Simulation summary

* amorphous SiO2 surface bearing 4.1 OH groups per nm², reaction O-H* + O-SiH2Me* → (O)2SiHMe* + H2 (later ligand exchange; following O-H* + SiH3Me → O-SiH2Me* + H2; the grafted Si is bonded to one O of the surface), in-plane supercell area 1.45 nm²: transition-state theory on ωB97M-V//r²SCAN+rVV10 with a CCSD(T) cluster correction (remark: r2SCAN+rVV10 missed its lab check on barriers; one patch of a glass that a learned potential made) log10 of the rate constant in s⁻¹ at 100 °C -8.0, log10 of the rate constant in s⁻¹ at 200 °C -3.9, log10 of the rate constant in s⁻¹ at 300 °C -1.2, log10 of the rate constant in s⁻¹ at 400 °C 0.7